First-principles data

Crystal  Symmetry  System  Functional  Smallest principal hole effective mass (HSE06) [m0]  HSE06-calculated hole mass m$_h$ along the highest-mass direction [m0]  Assured m*$_{DOS}$,h (HSE06) [m0]  Valence band complexity factor N$_v$*K* from HSE06  Assured hole Fermi surface complexity factor (HSE06)  Smallest HSE06 direct gap between the top two valence bands near the band edge [eV]
Cd5SeS4  I-4  carriers: holes  HSE06  0.92  0.94  1.25  1.6  1.6  0.01